Computed values

BEEF-vdW on rev-vdW-DF2 geometries predicts that an ordered monolayer of the carboxylic acid C7HF5O2 (R-COOH → RCOO* + ½ H2, R = pentafluorophenyl) on clean TiN(100) (coverage 3.2 molecules nm⁻², 2 per surface cell) (remark: this kind of calculation missed its lab check; such changes were mostly too negative) has a change in work function on coating of 1.43 eV.